Calculated properties

* Al2ZnO4 spinel (Fd-3m, #227): Boltzmann equation in the hybrid HSE06 relative coherence contribution to the lattice thermal conductivity at 300 K (BTE, HSE06) 3.33 %, lattice thermal conductivity anisotropy ratio κ_max/κ_min at 300 K (BTE, HSE06) 1.00, LTC in the most thermally resistive direction at 300 K from the phonon Boltzmann equation at the HSE06 level 29.45 W/m·K, mean relative phonon linewidth at 300 K (BTE, HSE06) 0.82 %, average lattice thermal conductivity at 300 K (HSE06) 29.5 W/m·K [experiment: thermal conductivity 27.3 W/(m K) (ceramic, 97.0% dense, xenon flash)]
* holmium telluride Ho2Te3 (Fddd, #70): Boltzmann equation in the hybrid HSE06 relative coherence contribution to the lattice thermal conductivity at 300 K (BTE, HSE06) 7.15 %, κL,max/κL,min (HSE06, 300 K) 1.14, HSE06 lattice thermal conductivity along the least conductive direction at 300 K 1.97 W/m·K, mode-averaged phonon linewidth normalized by frequency at 300 K with the HSE06 hybrid functional 1.2 %, HSE06-BTE ⟨κl⟩ at 300 K 2.09 W/m·K
* CoCrO4 (Cmcm): Boltzmann equation in the hybrid HSE06 relative coherence contribution to the lattice thermal conductivity at 300 K (BTE, HSE06) 4.91 %, mean relative phonon linewidth at 300 K (BTE, HSE06) 2.35 %
* copper tin phosphide Cu3SnP7 (P21/m, #11): Boltzmann equation in the hybrid HSE06 relative coherence contribution to the lattice thermal conductivity at 300 K (BTE, HSE06) 4.88 %, κL,max/κL,min (HSE06, 300 K) 1.57, HSE06 lattice thermal conductivity along the least conductive direction at 300 K 2.54 W/m·K, mode-averaged phonon linewidth normalized by frequency at 300 K with the HSE06 hybrid functional 1.4 %, HSE06-BTE ⟨κl⟩ at 300 K 3.14 W/m·K
* scheelite-type CaSeO4: Boltzmann equation in the hybrid HSE06 relative coherence contribution to the lattice thermal conductivity at 300 K (BTE, HSE06) 9.26 %, lattice thermal conductivity anisotropy ratio κ_max/κ_min at 300 K (BTE, HSE06) 1.46, LTC in the most thermally resistive direction at 300 K from the phonon Boltzmann equation at the HSE06 level 2.50 W/m·K, mean relative phonon linewidth at 300 K (BTE, HSE06) 1.91 %, average lattice thermal conductivity at 300 K (HSE06) 3.26 W/m·K
* pyrophanite (MnTiO3) (R-3): Boltzmann equation in the hybrid HSE06 relative coherence contribution to the lattice thermal conductivity at 300 K (BTE, HSE06) 7.60 %, mean relative phonon linewidth at 300 K (BTE, HSE06) 2.89 %
* CdCu2SiTe2S2 (C2, #5): Boltzmann equation in the hybrid HSE06 relative coherence contribution to the lattice thermal conductivity at 300 K (BTE, HSE06) 2.15 %, lattice thermal conductivity anisotropy ratio κ_max/κ_min at 300 K (BTE, HSE06) 1.16, LTC in the most thermally resistive direction at 300 K from the phonon Boltzmann equation at the HSE06 level 3.14 W/m·K, mean relative phonon linewidth at 300 K (BTE, HSE06) 3.06 %, average lattice thermal conductivity at 300 K (HSE06) 3.47 W/m·K
* thallium niobium oxide TlNbO4 (P2/c, #13): Boltzmann equation in the hybrid HSE06 relative coherence contribution to the lattice thermal conductivity at 300 K (BTE, HSE06) 8.83 %, lattice thermal conductivity anisotropy ratio κ_max/κ_min at 300 K (BTE, HSE06) 2.17, LTC in the most thermally resistive direction at 300 K from the phonon Boltzmann equation at the HSE06 level 3.04 W/m·K, mean relative phonon linewidth at 300 K (BTE, HSE06) 2.54 %, HSE06-BTE ⟨κl⟩ at 300 K 4.82 W/m·K, κl,avg (HSE06, T = 300 K, grain size 20 nm) 2.75 W/m·K